Computed values

PBE predicts that Mg6Sb2PAs [C2/m, no. 12] (remark: doubtful: it includes the strain energy of another functional's geometry) has an energy of mixing ΔE_mix (reference states: Mg6P3As and Mg6Sb3As, both in space group R-3m) of 3.569 meV atom⁻¹.
PET-OMat-S (machine-learned potential) gives Mg6SbP2As [C2/m] (remark: doubtful: the cell and its end members may not have kept one structure) an energy of mixing ΔE_mix (reference states: Mg6P3As and Mg6Sb3As, both in space group R-3m) of -0.130 meV atom⁻¹.